DFT results

| compound | symmetry | method | resistivity times mean free path along worst axis [×10⁻¹⁶ Ω m²] |
|---|---|---|---|
| Zr2MnSi2 | No. 12 | r2SCAN | 60.5 |
| Ca2Cu4AsP3 | No. 115 | r2SCAN | 74.0 |